Relaxed structures from a DFT study of N at the Σ17 (530)[001] symmetric tilt grain boundary in bcc W

They can include metastable forms and reference structures, such as a clean host or a free molecule. Learned potentials proposed many of the starting structures, and made any amorphous part.

A periodic cell (1 N and 144 W atoms), relaxed in r2SCAN with the first 24 atoms held:
145
Lattice="9.507 0 0 4.7535 9.2391 0 0 0 26.6667" pbc="T T T"
W 2.265 0.269 0.547
W 5.434 0.269 0.547
W 8.603 0.269 0.547
W 3.806 2.503 0.747
W 6.975 2.503 0.747
W 10.144 2.503 0.747
W 4.998 4.759 1.617
W 8.167 4.759 1.617
W 11.336 4.759 1.617
W 6.641 6.931 1.965
W 9.81 6.931 1.965
W 12.979 6.931 1.965
W 2.679 2.311 24.702
W 5.848 2.311 24.702
W 9.017 2.311 24.702
W 1.037 0.139 25.05
W 4.206 0.139 25.05
W 7.375 0.139 25.05
W 4.599 7.122 25.92
W 7.768 7.122 25.92
W 10.937 7.122 25.92
W 3.057 4.889 26.119
W 6.226 4.889 26.119
W 9.395 4.889 26.119
W 5.22 9.09 2.652
W 8.39 9.09 2.651
W 11.558 9.09 2.651
W 2.027 2.053 3.096
W 5.196 2.053 3.099
W 8.365 2.054 3.096
W 3.529 4.193 3.693
W 6.699 4.194 3.693
W 9.868 4.194 3.692
W 5.121 6.395 4.215
W 8.288 6.396 4.214
W 11.46 6.397 4.214
W 6.737 8.562 4.771
W 9.907 8.562 4.769
W 13.075 8.562 4.772
W 3.566 1.501 5.3
W 6.734 1.501 5.298
W 9.902 1.5 5.3
W 1.967 3.665 5.855
W 5.135 3.666 5.856
W 8.303 3.663 5.859
W 3.553 5.842 6.366
W 6.714 5.844 6.367
W 9.888 5.848 6.364
W 5.147 8.008 6.937
W 8.314 8.015 6.941
W 11.485 8.017 6.94
W 1.976 0.957 7.464
W 5.144 0.958 7.466
W 8.311 0.957 7.473
W 3.539 3.117 8.031
W 6.712 3.113 8.029
W 9.879 3.12 8.031
W 8.282 5.302 8.536
W 11.473 5.308 8.531
W 5.128 5.289 8.55
W 13.083 7.448 9.088
W 6.749 7.453 9.095
W 9.912 7.48 9.083
W 0.425 0.377 9.601
W 3.582 0.428 9.624
W 6.756 0.414 9.634
W 5.096 2.554 10.241
W 1.9 2.547 10.252
W 8.301 2.531 10.289
W 9.823 4.901 10.588
W 3.475 4.762 10.668
W 6.645 4.758 10.675
W 5.237 6.91 11.356
W 8.383 6.942 11.361
W 11.575 6.917 11.363
N 9.707 3.175 11.725
W 6.891 9.117 11.704
W 10.04 9.073 11.709
W 13.221 9.053 11.678
W 3.362 2.115 12.564
W 6.374 2.081 12.7
W 11.178 4.285 12.744
W 4.857 4.349 12.776
W 8.052 4.296 12.764
W 9.315 1.855 13.209
W 5.717 8.844 13.901
W 12.033 8.92 13.872
W 8.846 8.953 13.898
W 4.11 6.703 14.082
W 7.343 6.683 14.149
W 10.483 6.712 14.073
W 2.904 4.456 14.944
W 6.073 4.48 14.959
W 9.231 4.5 14.978
W 4.443 2.303 15.308
W 1.283 2.313 15.376
W 7.588 2.32 15.354
W 2.708 0.138 16.002
W 5.88 0.145 15.971
W 9.05 0.146 15.973
W 12.238 7.18 16.44
W 5.893 7.173 16.459
W 9.071 7.183 16.451
W 4.373 5.038 17.036
W 7.544 5.039 17.049
W 10.721 5.042 17.043
W 2.793 2.837 17.577
W 5.951 2.839 17.573
W 9.126 2.839 17.573
W 1.176 0.673 18.122
W 4.352 0.675 18.116
W 7.516 0.675 18.114
W 4.35 7.739 18.643
W 7.521 7.737 18.647
W 10.691 7.741 18.639
W 5.945 5.573 19.203
W 9.118 5.572 19.206
W 12.286 5.572 19.203
W 4.366 3.393 19.727
W 7.531 3.394 19.728
W 10.704 3.394 19.728
W 2.767 1.222 20.295
W 5.937 1.222 20.293
W 9.102 1.223 20.292
W 5.935 8.283 20.814
W 9.107 8.284 20.813
W 12.274 8.283 20.813
W 4.365 6.118 21.373
W 7.535 6.119 21.373
W 10.704 6.119 21.371
W 2.783 3.94 21.899
W 5.953 3.94 21.898
W 9.121 3.939 21.898
W 1.167 1.777 22.451
W 4.337 1.777 22.452
W 7.506 1.777 22.45
W 7.499 8.816 22.974
W 10.668 8.816 22.973
W 13.837 8.815 22.973
W 5.996 6.673 23.571
W 9.164 6.673 23.57
W 12.334 6.673 23.571
W 4.436 4.47 24.019
W 7.604 4.47 24.017
W 10.773 4.47 24.017

A periodic cell (1 N and 144 W atoms), relaxed in r2SCAN with the first 24 atoms held:
145
Lattice="9.507 0 0 4.7535 9.2391 0 0 0 26.6667" pbc="T T T"
W 2.265 0.269 0.547
W 5.434 0.269 0.547
W 8.603 0.269 0.547
W 3.806 2.503 0.747
W 6.975 2.503 0.747
W 10.144 2.503 0.747
W 4.998 4.759 1.617
W 8.167 4.759 1.617
W 11.336 4.759 1.617
W 6.641 6.931 1.965
W 9.81 6.931 1.965
W 12.979 6.931 1.965
W 2.679 2.311 24.702
W 5.848 2.311 24.702
W 9.017 2.311 24.702
W 1.037 0.139 25.05
W 4.206 0.139 25.05
W 7.375 0.139 25.05
W 4.599 7.122 25.92
W 7.768 7.122 25.92
W 10.937 7.122 25.92
W 3.057 4.889 26.119
W 6.226 4.889 26.119
W 9.395 4.889 26.119
W 5.221 9.093 2.647
W 8.39 9.093 2.649
W 11.558 9.093 2.649
W 2.026 2.058 3.091
W 5.195 2.058 3.093
W 8.364 2.058 3.092
W 3.528 4.204 3.691
W 6.697 4.203 3.691
W 9.866 4.204 3.693
W 5.116 6.406 4.214
W 8.286 6.405 4.213
W 11.455 6.405 4.213
W 6.734 8.57 4.767
W 9.903 8.569 4.767
W 13.072 8.569 4.767
W 3.561 1.512 5.289
W 6.731 1.511 5.29
W 9.899 1.51 5.291
W 1.96 3.681 5.849
W 5.13 3.68 5.849
W 8.301 3.68 5.849
W 3.545 5.859 6.371
W 6.713 5.859 6.368
W 9.883 5.863 6.374
W 5.136 8.03 6.943
W 8.303 8.029 6.936
W 11.478 8.028 6.94
W 1.963 0.973 7.454
W 5.136 0.972 7.451
W 8.311 0.969 7.454
W 3.533 3.142 8.012
W 6.706 3.141 8.012
W 9.875 3.136 8.011
W 5.115 5.321 8.545
W 8.282 5.321 8.543
W 11.454 5.324 8.551
W 6.723 7.48 9.09
W 9.9 7.487 9.109
W 13.068 7.476 9.105
W 0.395 0.439 9.624
W 3.559 0.447 9.6
W 6.754 0.445 9.602
W 1.909 2.583 10.215
W 5.076 2.621 10.189
W 8.252 2.585 10.21
W 9.803 4.736 10.66
W 3.464 4.787 10.677
W 6.637 4.787 10.666
W 8.378 6.93 11.337
W 5.202 6.933 11.353
W 11.455 6.94 11.388
W 5.244 0.063 11.628
W 6.839 9.127 11.685
W 13.179 9.11 11.709
W 6.532 2.161 12.547
W 3.338 2.116 12.562
W 9.666 2.104 12.581
N 9.88 7.481 12.632
W 11.211 4.329 12.777
W 4.852 4.355 12.773
W 8.022 4.356 12.776
W 5.682 8.932 13.883
W 8.847 8.851 13.872
W 12.054 9.011 13.942
W 4.165 6.707 14.121
W 7.294 6.653 14.204
W 10.626 6.623 14.315
W 9.281 4.453 14.948
W 2.945 4.438 14.956
W 6.089 4.431 14.953
W 4.45 2.249 15.277
W 1.288 2.277 15.301
W 7.629 2.281 15.304
W 2.701 0.126 15.993
W 5.865 0.109 16.01
W 9.05 0.126 15.992
W 5.901 7.161 16.46
W 9.06 7.159 16.475
W 12.254 7.163 16.488
W 4.393 5.006 17.044
W 7.559 5.006 17.045
W 10.732 5.005 17.059
W 2.801 2.817 17.564
W 5.966 2.809 17.561
W 9.138 2.819 17.566
W 1.189 0.659 18.119
W 4.351 0.657 18.121
W 7.527 0.661 18.122
W 4.358 7.723 18.655
W 7.521 7.718 18.656
W 10.693 7.717 18.659
W 5.953 5.551 19.207
W 9.122 5.551 19.211
W 12.293 5.553 19.214
W 4.369 3.374 19.722
W 7.537 3.375 19.723
W 10.708 3.373 19.727
W 2.768 1.209 20.294
W 5.938 1.208 20.296
W 9.107 1.21 20.296
W 5.939 8.27 20.817
W 9.107 8.271 20.819
W 12.278 8.271 20.82
W 4.368 6.104 21.376
W 7.537 6.104 21.374
W 10.705 6.104 21.375
W 2.786 3.927 21.9
W 5.954 3.929 21.899
W 9.123 3.928 21.9
W 1.17 1.768 22.452
W 4.34 1.769 22.451
W 7.508 1.769 22.452
W 7.501 8.807 22.976
W 10.67 8.807 22.976
W 13.838 8.808 22.976
W 5.997 6.667 23.574
W 9.166 6.667 23.574
W 12.335 6.667 23.573
W 4.435 4.465 24.02
W 7.603 4.465 24.018
W 10.772 4.465 24.019

A periodic cell (1 N and 144 W atoms), relaxed in r2SCAN with the first 24 atoms held:
145
Lattice="9.507 0 0 4.7535 9.2391 0 0 0 26.6667" pbc="T T T"
W 2.265 0.269 0.547
W 5.434 0.269 0.547
W 8.603 0.269 0.547
W 3.806 2.503 0.747
W 6.975 2.503 0.747
W 10.144 2.503 0.747
W 4.998 4.759 1.617
W 8.167 4.759 1.617
W 11.336 4.759 1.617
W 6.641 6.931 1.965
W 9.81 6.931 1.965
W 12.979 6.931 1.965
W 2.679 2.311 24.702
W 5.848 2.311 24.702
W 9.017 2.311 24.702
W 1.037 0.139 25.05
W 4.206 0.139 25.05
W 7.375 0.139 25.05
W 4.599 7.122 25.92
W 7.768 7.122 25.92
W 10.937 7.122 25.92
W 3.057 4.889 26.119
W 6.226 4.889 26.119
W 9.395 4.889 26.119
W 5.22 9.077 2.648
W 8.388 9.077 2.649
W 11.557 9.077 2.65
W 2.027 2.038 3.094
W 5.196 2.038 3.095
W 8.365 2.038 3.095
W 3.531 4.176 3.689
W 6.7 4.176 3.689
W 9.869 4.176 3.689
W 5.121 6.376 4.215
W 8.29 6.376 4.215
W 11.459 6.376 4.214
W 6.737 8.534 4.77
W 9.906 8.534 4.771
W 13.074 8.535 4.772
W 3.565 1.467 5.295
W 6.734 1.468 5.297
W 9.903 1.468 5.294
W 1.965 3.631 5.849
W 5.135 3.631 5.849
W 8.302 3.633 5.851
W 3.551 5.812 6.368
W 6.72 5.811 6.369
W 9.888 5.812 6.368
W 5.145 7.976 6.947
W 8.315 7.974 6.948
W 11.485 7.975 6.945
W 1.974 0.907 7.467
W 5.144 0.908 7.469
W 8.311 0.909 7.469
W 3.545 3.069 8.008
W 6.711 3.071 8.013
W 9.881 3.067 8.004
W 5.121 5.257 8.534
W 8.291 5.254 8.538
W 11.467 5.254 8.53
W 6.744 7.405 9.109
W 9.915 7.402 9.113
W 13.081 7.409 9.113
W 0.419 0.366 9.637
W 3.586 0.364 9.632
W 6.752 0.366 9.633
W 1.91 2.501 10.212
W 5.069 2.509 10.223
W 8.244 2.498 10.228
W 3.464 4.702 10.637
W 6.621 4.702 10.635
W 9.826 4.665 10.599
W 5.26 6.872 11.384
W 8.437 6.854 11.393
W 11.595 6.856 11.367
W 6.908 9.043 11.722
W 10.065 9.024 11.721
W 13.232 9.037 11.715
W 6.397 2.036 12.588
W 3.252 2.145 12.582
W 9.575 2.08 12.634
W 11.131 4.282 12.744
W 7.901 4.227 12.765
W 4.792 4.364 12.771
N 8.966 5.875 13.24
W 5.717 8.982 13.913
W 12.049 8.993 13.903
W 8.868 9.111 13.919
W 4.185 6.788 14.159
W 7.404 6.839 14.227
W 10.541 6.808 14.214
W 9.235 4.509 14.937
W 2.893 4.56 14.909
W 6.07 4.561 14.93
W 1.254 2.365 15.321
W 4.429 2.374 15.3
W 7.582 2.359 15.318
W 2.705 0.216 16.019
W 5.887 0.222 16.001
W 9.049 0.221 15.99
W 5.894 7.241 16.478
W 12.245 7.247 16.474
W 9.07 7.262 16.474
W 4.372 5.091 17.023
W 7.55 5.093 17.028
W 10.717 5.093 17.029
W 2.79 2.904 17.555
W 5.96 2.904 17.559
W 9.128 2.902 17.557
W 1.173 0.732 18.125
W 4.35 0.733 18.123
W 7.519 0.732 18.121
W 4.345 7.787 18.653
W 7.515 7.786 18.658
W 10.689 7.789 18.651
W 5.947 5.614 19.204
W 9.118 5.617 19.201
W 12.285 5.613 19.205
W 4.364 3.437 19.718
W 7.534 3.437 19.718
W 10.703 3.436 19.72
W 2.764 1.266 20.293
W 5.935 1.265 20.294
W 9.102 1.265 20.293
W 5.935 8.319 20.815
W 9.105 8.32 20.816
W 12.273 8.319 20.815
W 4.366 6.147 21.372
W 7.534 6.146 21.372
W 10.703 6.147 21.371
W 2.783 3.967 21.896
W 5.952 3.967 21.895
W 9.121 3.968 21.895
W 7.506 1.801 22.45
W 1.167 1.801 22.451
W 4.336 1.801 22.451
W 7.498 8.836 22.971
W 10.667 8.836 22.972
W 13.836 8.836 22.972
W 5.997 6.687 23.571
W 9.166 6.688 23.571
W 12.335 6.688 23.571
W 4.436 4.482 24.016
W 7.605 4.482 24.016
W 10.774 4.483 24.016

A periodic cell (1 N and 144 W atoms), relaxed in r2SCAN with the first 24 atoms held:
145
Lattice="9.507 0 0 4.7535 9.2391 0 0 0 26.6667" pbc="T T T"
W 2.265 0.269 0.547
W 5.434 0.269 0.547
W 8.603 0.269 0.547
W 3.806 2.503 0.747
W 6.975 2.503 0.747
W 10.144 2.503 0.747
W 4.998 4.759 1.617
W 8.167 4.759 1.617
W 11.336 4.759 1.617
W 6.641 6.931 1.965
W 9.81 6.931 1.965
W 12.979 6.931 1.965
W 2.679 2.311 24.702
W 5.848 2.311 24.702
W 9.017 2.311 24.702
W 1.037 0.139 25.05
W 4.206 0.139 25.05
W 7.375 0.139 25.05
W 4.599 7.122 25.92
W 7.768 7.122 25.92
W 10.937 7.122 25.92
W 3.057 4.889 26.119
W 6.226 4.889 26.119
W 9.395 4.889 26.119
W 5.221 9.087 2.648
W 8.39 9.088 2.649
W 11.558 9.088 2.647
W 2.027 2.05 3.093
W 8.365 2.049 3.093
W 5.197 2.05 3.093
W 3.53 4.192 3.691
W 6.698 4.192 3.69
W 9.868 4.192 3.689
W 5.119 6.393 4.213
W 8.289 6.394 4.212
W 11.458 6.394 4.211
W 6.737 8.556 4.766
W 9.907 8.557 4.766
W 13.075 8.556 4.767
W 3.564 1.495 5.294
W 6.732 1.495 5.294
W 9.901 1.495 5.292
W 1.966 3.66 5.85
W 5.133 3.661 5.848
W 8.302 3.658 5.845
W 3.551 5.837 6.369
W 6.715 5.84 6.367
W 9.887 5.838 6.364
W 5.138 8.011 6.934
W 8.313 8.009 6.935
W 11.482 8.009 6.94
W 1.974 0.947 7.459
W 5.145 0.948 7.46
W 8.31 0.945 7.459
W 3.544 3.116 8.017
W 6.71 3.113 8.02
W 9.882 3.113 8.008
W 5.123 5.294 8.545
W 8.288 5.283 8.527
W 11.464 5.293 8.546
W 13.072 7.449 9.097
W 6.738 7.454 9.087
W 9.913 7.455 9.087
W 0.405 0.415 9.613
W 3.582 0.423 9.615
W 6.736 0.409 9.64
W 8.255 2.541 10.192
W 1.922 2.559 10.22
W 5.086 2.564 10.217
W 9.809 4.743 10.648
W 3.477 4.754 10.675
W 6.649 4.76 10.686
W 8.383 6.924 11.226
W 5.19 6.929 11.309
W 11.561 6.905 11.409
W 6.864 9.102 11.687
W 10.012 9.088 11.737
W 13.203 9.092 11.705
W 9.698 2.062 12.526
W 3.343 2.066 12.56
W 6.497 2.093 12.558
W 8.04 4.175 12.753
W 4.855 4.314 12.789
W 11.162 4.35 12.767
W 7.008 6.504 13.467
W 8.794 8.733 13.924
W 5.706 8.923 13.896
W 12.018 9.027 13.902
W 4.235 6.709 14.182
W 10.849 6.706 14.256
N 8.835 6.729 14.447
W 2.94 4.458 14.933
W 9.238 4.615 14.936
W 6.078 4.447 14.981
W 4.451 2.274 15.275
W 7.633 2.315 15.303
W 1.254 2.351 15.296
W 5.879 0.148 16.014
W 2.682 0.195 15.992
W 9.051 0.165 15.993
W 5.913 7.194 16.462
W 9.054 7.19 16.485
W 12.255 7.205 16.499
W 4.384 5.036 17.044
W 7.527 5.029 17.079
W 10.728 5.042 17.05
W 5.958 2.837 17.57
W 2.797 2.853 17.557
W 9.137 2.863 17.551
W 1.176 0.7 18.122
W 4.346 0.686 18.122
W 7.523 0.691 18.12
W 4.357 7.749 18.652
W 10.692 7.75 18.669
W 7.51 7.753 18.651
W 5.945 5.576 19.218
W 9.117 5.583 19.213
W 12.289 5.578 19.212
W 4.363 3.396 19.725
W 7.534 3.398 19.727
W 10.703 3.404 19.725
W 2.763 1.234 20.294
W 5.934 1.231 20.297
W 9.103 1.236 20.291
W 5.934 8.292 20.818
W 9.101 8.292 20.818
W 12.275 8.293 20.819
W 4.364 6.124 21.376
W 7.532 6.125 21.376
W 10.703 6.123 21.377
W 2.782 3.945 21.898
W 5.95 3.944 21.9
W 9.119 3.945 21.897
W 1.168 1.782 22.45
W 4.338 1.783 22.451
W 7.506 1.782 22.452
W 7.498 8.82 22.975
W 10.667 8.819 22.974
W 13.835 8.821 22.974
W 5.994 6.677 23.574
W 9.163 6.676 23.574
W 12.332 6.677 23.573
W 4.434 4.472 24.019
W 7.603 4.473 24.018
W 10.771 4.471 24.018

A periodic cell (1 N and 143 W atoms), relaxed in r2SCAN with the first 24 atoms held:
144
Lattice="9.507 0 0 4.7535 9.2391 0 0 0 26.6667" pbc="T T T"
W 2.265 0.269 0.547
W 5.434 0.269 0.547
W 8.603 0.269 0.547
W 3.806 2.503 0.747
W 6.975 2.503 0.747
W 10.144 2.503 0.747
W 4.998 4.759 1.617
W 8.167 4.759 1.617
W 11.336 4.759 1.617
W 6.641 6.931 1.965
W 9.81 6.931 1.965
W 12.979 6.931 1.965
W 2.679 2.311 24.702
W 5.848 2.311 24.702
W 9.017 2.311 24.702
W 1.037 0.139 25.05
W 4.206 0.139 25.05
W 7.375 0.139 25.05
W 4.599 7.122 25.92
W 7.768 7.122 25.92
W 10.937 7.122 25.92
W 3.057 4.889 26.119
W 6.226 4.889 26.119
W 9.395 4.889 26.119
W 5.229 9.083 2.656
W 8.398 9.082 2.655
W 11.568 9.084 2.656
W 2.04 2.043 3.104
W 5.21 2.043 3.104
W 8.379 2.044 3.105
W 3.547 4.185 3.701
W 6.718 4.184 3.701
W 9.885 4.184 3.701
W 5.144 6.38 4.227
W 8.312 6.381 4.231
W 11.48 6.382 4.23
W 6.759 8.537 4.78
W 9.928 8.538 4.781
W 13.096 8.538 4.782
W 3.592 1.476 5.306
W 6.762 1.478 5.309
W 9.929 1.478 5.313
W 1.995 3.644 5.866
W 5.167 3.645 5.867
W 8.336 3.648 5.872
W 3.579 5.818 6.397
W 6.758 5.816 6.394
W 9.923 5.816 6.402
W 5.182 7.978 6.959
W 8.352 7.976 6.966
W 11.519 7.98 6.968
W 2.014 0.92 7.472
W 5.185 0.918 7.475
W 8.353 0.92 7.478
W 3.586 3.086 8.023
W 6.761 3.086 8.035
W 9.928 3.091 8.049
W 5.17 5.267 8.57
W 8.368 5.266 8.614
W 11.509 5.259 8.597
W 6.792 7.413 9.127
W 9.964 7.408 9.145
W 13.122 7.419 9.141
W 0.462 0.37 9.624
W 3.628 0.365 9.633
W 6.806 0.376 9.643
W 1.98 2.532 10.217
W 5.13 2.522 10.214
W 8.309 2.546 10.228
W 3.521 4.694 10.699
W 6.68 4.725 10.671
W 9.942 4.705 10.831
W 8.47 6.828 11.443
W 11.633 6.845 11.441
W 5.284 6.888 11.395
W 6.937 9.024 11.717
W 10.079 9.032 11.711
W 13.272 9.089 11.734
W 9.897 2.032 12.389
W 6.483 2.005 12.481
W 3.337 2.083 12.569
W 7.976 4.238 12.805
W 4.895 4.31 12.77
W 5.663 8.96 13.883
W 8.823 8.992 13.881
W 11.986 8.953 13.886
N 9.106 2.919 13.998
W 4.125 6.736 14.072
W 10.483 6.748 14.077
W 7.313 6.764 14.131
W 2.742 4.529 14.69
W 6.021 4.537 14.954
W 9.147 4.702 15.027
W 7.57 2.329 15.304
W 10.645 2.334 15.255
W 4.339 2.378 15.257
W 8.99 0.14 15.987
W 2.654 0.187 15.967
W 5.817 0.2 15.967
W 5.84 7.218 16.432
W 12.179 7.222 16.424
W 9.019 7.263 16.454
W 4.284 5.07 16.94
W 7.483 5.086 17.046
W 10.693 5.073 17.004
W 2.736 2.887 17.504
W 5.893 2.884 17.536
W 9.076 2.884 17.542
W 1.132 0.721 18.095
W 4.299 0.724 18.096
W 7.463 0.721 18.101
W 4.302 7.765 18.627
W 7.471 7.777 18.633
W 10.643 7.777 18.625
W 5.892 5.606 19.181
W 9.079 5.607 19.186
W 12.247 5.602 19.171
W 4.323 3.432 19.689
W 7.489 3.428 19.705
W 10.669 3.425 19.7
W 2.732 1.257 20.27
W 5.9 1.254 20.276
W 9.069 1.255 20.273
W 5.903 8.313 20.799
W 9.074 8.312 20.799
W 12.244 8.312 20.797
W 4.336 6.141 21.352
W 7.504 6.142 21.358
W 10.676 6.143 21.354
W 2.758 3.961 21.879
W 5.925 3.961 21.879
W 9.097 3.961 21.881
W 1.148 1.796 22.44
W 4.314 1.797 22.436
W 7.485 1.796 22.44
W 7.482 8.834 22.964
W 10.652 8.832 22.965
W 13.821 8.833 22.963
W 5.981 6.684 23.559
W 9.149 6.685 23.563
W 12.319 6.684 23.561
W 4.424 4.481 24.008
W 7.593 4.48 24.007
W 10.762 4.482 24.006

A periodic cell (1 N and 144 W atoms), relaxed in r2SCAN with the first 24 atoms held:
145
Lattice="9.507 0 0 4.7535 9.2391 0 0 0 26.6667" pbc="T T T"
W 2.265 0.269 0.547
W 5.434 0.269 0.547
W 8.603 0.269 0.547
W 3.806 2.503 0.747
W 6.975 2.503 0.747
W 10.144 2.503 0.747
W 4.998 4.759 1.617
W 8.167 4.759 1.617
W 11.336 4.759 1.617
W 6.641 6.931 1.965
W 9.81 6.931 1.965
W 12.979 6.931 1.965
W 2.679 2.311 24.702
W 5.848 2.311 24.702
W 9.017 2.311 24.702
W 1.037 0.139 25.05
W 4.206 0.139 25.05
W 7.375 0.139 25.05
W 4.599 7.122 25.92
W 7.768 7.122 25.92
W 10.937 7.122 25.92
W 3.057 4.889 26.119
W 6.226 4.889 26.119
W 9.395 4.889 26.119
W 5.222 9.092 2.65
W 8.391 9.093 2.651
W 11.56 9.092 2.65
W 2.03 2.056 3.094
W 5.2 2.056 3.095
W 8.368 2.056 3.094
W 3.532 4.201 3.692
W 6.701 4.201 3.693
W 9.871 4.201 3.693
W 5.122 6.402 4.217
W 8.292 6.403 4.215
W 11.461 6.403 4.216
W 6.74 8.566 4.768
W 9.909 8.566 4.769
W 13.078 8.567 4.77
W 3.567 1.507 5.297
W 6.736 1.506 5.294
W 9.906 1.507 5.295
W 1.97 3.676 5.852
W 5.137 3.676 5.852
W 8.307 3.676 5.851
W 3.554 5.856 6.372
W 6.722 5.858 6.373
W 9.892 5.855 6.373
W 5.149 8.025 6.946
W 8.317 8.024 6.946
W 11.486 8.025 6.945
W 1.98 0.966 7.461
W 5.147 0.965 7.46
W 8.317 0.968 7.46
W 3.549 3.137 8.018
W 6.715 3.136 8.011
W 9.887 3.135 8.016
W 8.301 5.314 8.547
W 5.13 5.316 8.55
W 11.471 5.315 8.552
W 6.749 7.479 9.107
W 9.914 7.476 9.103
W 13.085 7.477 9.1
W 0.417 0.437 9.62
W 3.583 0.437 9.627
W 6.744 0.436 9.616
W 1.933 2.585 10.207
W 5.097 2.582 10.215
W 8.262 2.59 10.202
W 3.489 4.788 10.681
W 6.657 4.79 10.668
W 9.823 4.79 10.668
W 5.225 6.94 11.362
W 8.393 6.937 11.359
W 11.553 6.932 11.362
W 6.873 9.129 11.715
W 10.038 9.112 11.717
W 13.179 9.104 11.661
W 6.511 2.125 12.494
W 9.71 2.143 12.466
W 3.351 2.133 12.563
W 4.885 4.335 12.78
W 8.019 4.336 12.776
W 11.199 4.344 12.783
W 5.625 8.885 13.872
W 11.963 8.933 13.852
W 8.791 8.971 13.883
W 4.095 6.711 13.994
W 7.316 6.717 14.133
W 10.481 6.777 14.072
N 9.216 1.284 14.335
W 9.257 4.556 14.945
W 2.919 4.465 14.959
W 6.095 4.47 14.951
W 1.265 2.323 15.31
W 4.467 2.294 15.287
W 7.645 2.299 15.306
W 2.685 0.14 16.003
W 5.866 0.132 15.989
W 9.028 0.058 16.06
W 5.897 7.161 16.447
W 9.061 7.183 16.45
W 12.233 7.16 16.451
W 4.383 5.027 17.032
W 7.551 5.027 17.04
W 10.721 5.027 17.041
W 2.792 2.825 17.564
W 5.957 2.826 17.561
W 9.127 2.83 17.555
W 1.171 0.669 18.118
W 4.344 0.673 18.114
W 7.502 0.669 18.129
W 7.514 7.727 18.647
W 10.683 7.728 18.645
W 4.346 7.718 18.659
W 5.944 5.56 19.2
W 9.115 5.56 19.2
W 12.284 5.56 19.204
W 4.366 3.385 19.724
W 7.53 3.386 19.724
W 10.703 3.385 19.723
W 2.765 1.216 20.294
W 5.931 1.215 20.295
W 9.1 1.217 20.292
W 5.933 8.277 20.813
W 9.104 8.277 20.813
W 12.271 8.276 20.816
W 4.364 6.109 21.375
W 7.532 6.112 21.372
W 10.701 6.111 21.371
W 2.781 3.933 21.897
W 5.951 3.934 21.894
W 9.119 3.934 21.895
W 1.167 1.773 22.451
W 4.335 1.772 22.451
W 7.504 1.773 22.451
W 7.498 8.811 22.974
W 10.667 8.811 22.974
W 13.836 8.812 22.973
W 5.995 6.67 23.57
W 9.163 6.67 23.57
W 12.333 6.67 23.571
W 4.434 4.467 24.02
W 7.602 4.468 24.017
W 10.771 4.468 24.017

A slab (1 N and 144 W atoms), relaxed in r2SCAN with the first 24 atoms held:
145
Lattice="9.507 0 0 4.7535 9.2391 0 0 0 38.44" pbc="T T F"
W 2.661 2.336 17.251
W 5.83 2.336 17.251
W 8.999 2.336 17.251
W 1.019 0.169 17.602
W 4.188 0.169 17.602
W 7.357 0.169 17.602
W 4.591 7.15 18.475
W 7.76 7.15 18.475
W 10.929 7.15 18.475
W 3.037 4.914 18.672
W 6.206 4.914 18.672
W 9.375 4.914 18.672
W 2.245 0.295 19.765
W 5.414 0.295 19.765
W 8.583 0.295 19.765
W 3.799 2.53 19.961
W 6.968 2.53 19.961
W 10.137 2.53 19.961
W 4.98 4.788 20.835
W 8.149 4.788 20.835
W 11.318 4.788 20.835
W 6.623 6.956 21.186
W 9.792 6.956 21.186
W 12.961 6.956 21.186
W 5.917 8.726 6.493
W 9.086 8.726 6.492
W 12.255 8.726 6.492
W 4.33 6.712 6.923
W 7.499 6.712 6.923
W 10.668 6.712 6.923
W 2.744 4.535 7.465
W 5.913 4.535 7.465
W 9.082 4.535 7.465
W 4.328 2.367 7.944
W 7.497 2.367 7.944
W 10.666 2.367 7.944
W 2.745 0.177 8.448
W 5.914 0.177 8.448
W 9.083 0.177 8.448
W 5.918 7.213 9.055
W 9.087 7.213 9.055
W 12.256 7.213 9.055
W 4.333 5.044 9.564
W 7.502 5.044 9.564
W 10.671 5.044 9.564
W 2.749 2.863 10.088
W 5.918 2.863 10.088
W 9.087 2.863 10.088
W 1.16 0.699 10.65
W 4.329 0.699 10.65
W 7.498 0.699 10.649
W 4.333 7.773 11.204
W 7.502 7.774 11.204
W 10.671 7.773 11.204
W 5.92 5.592 11.751
W 9.089 5.592 11.751
W 12.258 5.592 11.751
W 4.335 3.422 12.266
W 7.505 3.422 12.266
W 10.673 3.422 12.266
W 2.748 1.257 12.831
W 5.917 1.257 12.831
W 9.086 1.257 12.831
W 5.918 8.315 13.364
W 9.087 8.315 13.364
W 12.256 8.315 13.364
W 4.341 6.147 13.919
W 7.511 6.147 13.919
W 10.68 6.147 13.919
W 2.758 3.967 14.444
W 5.927 3.967 14.444
W 9.096 3.967 14.444
W 1.145 1.806 14.996
W 4.314 1.806 14.996
W 7.482 1.806 14.996
W 7.479 8.845 15.523
W 10.648 8.846 15.523
W 13.817 8.845 15.523
W 5.979 6.7 16.122
W 9.148 6.7 16.122
W 12.317 6.7 16.122
W 4.413 4.497 16.567
W 7.582 4.497 16.567
W 10.751 4.497 16.567
W 5.206 9.117 21.869
W 8.374 9.115 21.869
W 11.544 9.116 21.87
W 2.019 2.08 22.314
W 5.187 2.079 22.315
W 8.357 2.08 22.315
W 3.517 4.225 22.913
W 6.687 4.225 22.913
W 9.856 4.225 22.915
W 5.105 6.425 23.439
W 8.274 6.424 23.441
W 11.444 6.424 23.44
W 6.72 8.586 23.993
W 9.888 8.586 23.994
W 13.058 8.587 23.993
W 3.55 1.526 24.517
W 6.719 1.525 24.518
W 9.888 1.524 24.519
W 1.956 3.692 25.073
W 5.125 3.693 25.074
W 8.296 3.692 25.072
W 3.538 5.877 25.604
W 6.71 5.877 25.605
W 9.878 5.877 25.604
W 5.127 8.039 26.171
W 8.296 8.041 26.17
W 11.465 8.041 26.17
W 1.959 0.974 26.692
W 5.128 0.971 26.689
W 8.296 0.974 26.692
W 3.541 3.147 27.231
W 6.71 3.148 27.231
W 9.878 3.153 27.234
W 5.121 5.31 27.785
W 8.284 5.319 27.777
W 11.466 5.319 27.778
W 9.88 7.482 28.347
W 6.71 7.49 28.351
W 13.048 7.489 28.351
W 0.373 0.434 28.873
W 3.543 0.419 28.876
W 6.709 0.418 28.876
W 1.96 2.603 29.407
W 5.124 2.587 29.387
W 8.288 2.604 29.407
W 3.556 4.812 29.969
W 6.689 4.812 29.967
W 9.876 4.796 29.957
W 5.12 7.006 30.482
W 8.291 6.962 30.508
W 11.461 6.962 30.511
W 6.71 9.148 30.983
W 9.874 9.131 30.977
W 13.04 9.149 30.983
W 9.874 2.027 31.537
W 3.528 2.102 31.496
W 6.716 2.102 31.495
W 5.126 4.13 31.932
W 8.32 4.184 32.012
W 11.426 4.178 32.008
N 9.872 3.581 33.008
